* trigonal InGaSeS [P-3m1]: HSE06, with r2SCAN's spin-orbit correction computed absorber energy bandgap (E_g) in the photodiode 1.70 eV
* trigonal BaSr2O3 [P-3m1]: HSE06, with r2SCAN's spin-orbit correction computed absorber energy bandgap (E_g) in the photodiode 4.11 eV
* orthorhombic dithorium oxide phosphate (Th2O(PO4)2) [Cmce]: HSE06, with r2SCAN's spin-orbit correction computed absorber energy bandgap (E_g) in the photodiode 6.85 eV
* Bi3InSe6 [P21/m]: HSE06, with r2SCAN's spin-orbit correction computed absorber energy bandgap (E_g) in the photodiode 0.81 eV
* beta-sodium vanadium trioxide: HSE06, without spin-orbit coupling computed absorber energy bandgap (E_g) in the photodiode 4.65 eV
* orthorhombic lithium orthoplumbate (Li4PbO4) [Cmcm]: HSE06, with r2SCAN's spin-orbit correction computed absorber energy bandgap (E_g) in the photodiode 3.02 eV
* beta-GeS2 [P21/c]: HSE06, with r2SCAN's spin-orbit correction computed absorber energy bandgap (E_g) in the photodiode 3.47 eV
* tetragonal AgHg2AlSe4 [I-4], wavelength: 940, thickness: 600, diameter: 5, bias: 1.2, gap: HSE06, bands: hse06: HSE06, with r2SCAN's spin-orbit correction computed absorber energy bandgap (E_g) in the photodiode 0.83 eV
* Ba5B4O10F2 [C2/c]: HSE06, with r2SCAN's spin-orbit correction computed absorber energy bandgap (E_g) in the photodiode 6.34 eV
* YInSe3 [Pnma], wavelength: 670, thickness: 2000, diameter: 20, bias: 3, gap: HSE06, bands: semilocal, shift: 0.5: HSE06, with r2SCAN's spin-orbit correction and a shift set by hand (remark: with an input set by hand) computed absorber energy bandgap (E_g) in the photodiode 1.68 eV
* monoclinic Ca4SbBr5 [C2/m], wavelength: 355, thickness: 2000, diameter: 80, bias: 5, gap: HSE06, bands: semilocal, electron mobility: 5, hole mobility: 2.6, permittivity: 10: HSE06, with r2SCAN's spin-orbit correction (remark: with an input set by hand) computed absorber energy bandgap (E_g) in the photodiode 1.97 eV
* 24R-carborundum [R3m]: HSE06, without spin-orbit coupling computed absorber energy bandgap (E_g) in the photodiode 2.60 eV
* BaYCuTe3 [Cmcm]: HSE06, with r2SCAN's spin-orbit correction computed absorber energy bandgap (E_g) in the photodiode 0.97 eV
* BaAl2Se4 [Cccm]: HSE06, with r2SCAN's spin-orbit correction computed absorber energy bandgap (E_g) in the photodiode 3.90 eV
* rhombohedral MgB9N [R-3m]: HSE06, without spin-orbit coupling computed absorber energy bandgap (E_g) in the photodiode 2.39 eV
* orthorhombic GeAsSe [Pnna]: HSE06, with r2SCAN's spin-orbit correction computed absorber energy bandgap (E_g) in the photodiode 1.94 eV
* monoclinic Cu2ZnSiSe2S2 [C2]: HSE06, with r2SCAN's spin-orbit correction computed absorber energy bandgap (E_g) in the photodiode 2.05 eV
* Hg2Cd3SeS4 [I-4m2]: HSE06, with r2SCAN's spin-orbit correction computed absorber energy bandgap (E_g) in the photodiode 1.01 eV
* Zn3TeSe2 [Imm2], wavelength: 580, thickness: 500, diameter: 5, bias: 0, gap: HSE06, bands: semilocal: HSE06, with r2SCAN's spin-orbit correction computed absorber energy bandgap (E_g) in the photodiode 1.86 eV
* monoclinic Sb2AsS2 [C2/m]: HSE06, with r2SCAN's spin-orbit correction computed absorber energy bandgap (E_g) in the photodiode 0.61 eV
* tetragonal Zr3GeO8 [I-42m]: HSE06, with r2SCAN's spin-orbit correction computed absorber energy bandgap (E_g) in the photodiode 5.77 eV
* tetragonal Li2ZnSiSe4 [I-4]: HSE06, with r2SCAN's spin-orbit correction computed absorber energy bandgap (E_g) in the photodiode 3.69 eV
* calcium metagermanate wollastonite, wavelength: 193, thickness: 2000, diameter: 50, bias: 3, gap: HSE06, bands: semilocal, electron mobility: 32: HSE06, with r2SCAN's spin-orbit correction (remark: with an input set by hand) computed absorber energy bandgap (E_g) in the photodiode 5.42 eV
* two-layer pseudowollastonite (monocalcium silicate): HSE06, without spin-orbit coupling computed absorber energy bandgap (E_g) in the photodiode 6.54 eV
* triclinic Cd3CrO6 [P-1]: HSE06, with r2SCAN's spin-orbit correction computed absorber energy bandgap (E_g) in the photodiode 2.83 eV
* trigonal hafnium(IV) sulfide (HfS2) [P-3m1], wavelength: 193, thickness: 2000, diameter: 80, bias: 5, gap: HSE06, bands: semilocal: HSE06, with r2SCAN's spin-orbit correction computed absorber energy bandgap (E_g) in the photodiode 2.04 eV
* ScTeBr [Pmmn], wavelength: 193, thickness: 2000, diameter: 50, bias: 3, gap: HSE06, bands: hse06: HSE06, with r2SCAN's spin-orbit correction computed absorber energy bandgap (E_g) in the photodiode 1.27 eV
* monoclinic Ag5Hg4P8Cl5 [C2/m]: HSE06, with r2SCAN's spin-orbit correction computed absorber energy bandgap (E_g) in the photodiode 1.93 eV
* Sn3MoO6 [C2/c]: HSE06, with r2SCAN's spin-orbit correction computed absorber energy bandgap (E_g) in the photodiode 2.19 eV
* orthorhombic SrAu2GeSe4 [I222]: HSE06, with r2SCAN's spin-orbit correction computed absorber energy bandgap (E_g) in the photodiode 1.11 eV
* Tl2SnO3 [Pnma]: HSE06, with r2SCAN's spin-orbit correction computed absorber energy bandgap (E_g) in the photodiode 1.68 eV
* rhombohedral LuScN2 [R-3m]: HSE06, with r2SCAN's spin-orbit correction computed absorber energy bandgap (E_g) in the photodiode 0.81 eV